Calculated properties

Hf2AlB6 (space group P6/mmm) was studied in PET-OMat-S (machine-learned potential), where its lowest q = 0 optical phonon frequency ν_opt (minus sign if imaginary) equals 103.1 cm^-1.